Formula; System; Functional; Remark; Result
Ru adatom on freestanding pristine h-BN monolayer, biaxially stretched by 2%; -; r²SCAN+rVV10; this method missed its lab check; "E_sheet + E_free atom − E_sheet+atom at the most stable site 1.07 eV; energy of the transition state for crossing the sheet, with the free atom as zero 4.21 eV; formation energy at the most stable site, referenced to bulk Ru 5.60 eV; energy change on moving one Ru atom from the bulk to the transition state for crossing the sheet 10.89 eV"
the reaction Cu(dmap)2* → Cu(CH3N(CH3)CH2CH(CH2)O)(dmap)* + H* on Al-terminated θ-CuAl2(001) precovered with 21.9 Cu per nm²; 1.83 nm² cell, dmap: 1-dimethylamino-2-propoxide; RPBE//rev-vdW-DF2; "the surface itself rearranges; a bond is so stretched that an adsorbate may be little more than its pieces; the layer has a lower arrangement that the search missed; the barrier may be far too high, as the path may not begin at the reactant's lowest pose; the layer rearranges into a lower form than its reference; the layer is metastable"; forward activation barrier from the adsorbed reactant 1.90 eV
amorphous In-Ga-Zn oxide (In:Ga:Zn = 3:1:1); "O atom (of a hydroxyl; neighbours Zn at 1.97 Å (which has 4 O), In at 2.20 Å (6 O); H at 0.988 Å; 0.99 Å from the defect) at interstitial H (charge +1; as a hydroxyl; nearest metals Zn at 2.4 Å, In at 2.6 Å, Ga at 2.7 Å, In at 3.1 Å and In at 3.1 Å), 1 eV broadening, energy scale calibrated to ZnO's measured peak"; r²SCAN with half a core hole; "such values missed their lab check; a learned potential made the glass"; "O K-edge XANES onset energy at σ = 0.25 Mb 533.09 eV; O K-edge XAS centroid (528–548 eV) 540.09 eV; O K-edge NEXAFS peak position (1st of 3) 534.9 eV; O K-edge photoabsorption peak location (no. 2 of 3) 539.1 eV; O K-edge XANES peak position (peak 3 of 3) 541.1 eV"
one added water molecule (whole or as two hydroxyls) in amorphous In-Ga-Zn oxide (In:Ga:Zn = 5:1:6); at a site beside a void where it rests at charge 0 as two hydroxyls, with O bonded to Zn at 1.99 Å, In at 2.30 Å, In at 2.47 Å, and O bonded to Zn at 2.01 Å, Zn at 2.03 Å, In at 2.16 Å; DD-PBE0; "a learned potential made the glass; not checked against measurements, and a related check on crystals missed; one site in one model"; energy of the hydroxyl pair with respect to the undissociated molecule -0.59 eV
Cl transfer from adsorbed SiCl2F2 to the Si/Ti-terminated C54-TiSi2(131) surface (unit cell with a < b < c) to give SiClF2* and Cl*; -; harmonic transition-state theory on rev-vdW-DF2; this method missed its lab check on barriers; "log10 of the rate constant of the forward reaction in s⁻¹ at 200 °C 11.0; log10 of the rate constant of the forward reaction in s⁻¹ at 300 °C 11.3; log10 of the rate constant of the forward reaction in s⁻¹ at 400 °C 11.4; log10 of the reverse reaction rate per site in s⁻¹ at unit coverages and 300 °C -8.9; log10 of the reactive uptake coefficient per gas-surface collision at T = 300 °C -0.2"
gas-phase dissociative electron attachment e⁻ + SnMe3(OH) → SnMe2(OH) + CH3⁻; -; B2GP-PLYP-D3(BJ)//ωB97X-D3(BJ); not checked against measurements; minimum energy thermochemically required for the reaction at 0 K 2.91 eV
adsorbate-free monoclinic WO3(001) surface; ordered monolayer of the amine C8H19N (R-NH2 → RNH2*, R = octyl), Γ = 1.84 molecules nm⁻², 1/cell; optB88-vdW on rev-vdW-DF2 geometries; "this kind of calculation missed its lab check; such changes were mostly too negative"; work function change upon coating (vacuum level shift, no band bending) -1.27 eV
amorphous InGaZnO4 of low density (4.75 g/cm³); "H atom (no metal; nearest O at 2.59 and 3.43 Å; H at 0.747 Å) at an O vacancy holding two H (charge +1; as H2; the missing O was bonded to 1 Ga and 2 Zn; nearest metals Ga at 1.8 Å, Zn at 2.6 Å, Zn at 2.8 Å, In at 3.1 Å and Ga at 3.7 Å)"; LAK on r²SCAN geometries; "a learned potential made the glass; the structure isn't a minimum in HSE06; this form is never the stable one in HSE06"; integrated s spin density within the atom's PAW sphere 0.001 electrons
one Ag atom on free-standing monolayer 1T-ZrS2 with one S vacancy in the upper face; where it lands from below; r²SCAN+rVV10; this method missed its lab check; out-of-plane position relative to the sheet centre plane -2.75 angstrom
a-SiO2 (4.1 OH/nm²); "reaction [CHO2]* + MoO2Cl2 → Cl* + [CHO2]MoO2Cl at a full inhibitor layer of HCOOH (bound by HCOOH + OH* → CHO2* + H2O; 4.1 per nm²), surface cell area 1.45 nm², p = 10 Pa"; transition-state theory on ωB97M-V//r²SCAN+rVV10; "not checked against measurements; an unconfirmed saddle; one patch of a glass that a learned potential made; the slab has a lower form; with estimated vibrations"; "Arrhenius activation energy of the surface reaction starting from the adsorbed state at 400 °C 1.89 eV; log10 k_fwd (k_fwd in s⁻¹, adsorbed reactant) at 400 °C -1.8; log10(k_−1/s⁻¹) for the reverse step at 400 °C 4.6; log10 of the probability of reaction per gas-surface collision at 400 °C -11.8"
germanium; copper on a lattice site, N↑ − N↓ equivalent to 1 μB at q = -2 and 0 μB at q = -3; DFT-r2SCAN; one charge would lose its carrier to a band; "total mass-weighted distortion ΔQ (-2/-3) 1.52 amu^½ Å; largest shift in atomic position between the relaxed -2 and -3 charge states 0.05 angstrom"
wet-chemical oxidation of the Ge-Ge bond in a GeH(GeH3)F-GeH3 cluster representing germanium by aqueous PAA (peracetic acid); 1 M etchant plus 3 more explicit water molecules, one-step oxidation channel, not the lowest channel identified; ωB97M-V/SMD//B3LYP-D4; "this method missed its lab check; probably too high, as this functional overestimates saddles with a long O-O bond; ωB97M-V's barriers for Ge and SiGe are far above those from measured etch rates"; overall free-energy barrier ΔG‡ (25 °C, largest climb from the reactants or any earlier minimum) 125.9 kJ mol⁻¹